| Formula | Space group | Theory | Volume [Å³/atom] |
|---|---|---|---|
| V2(BF4)F6 | P1 | r²SCAN+U+rVV10 | 13.3 |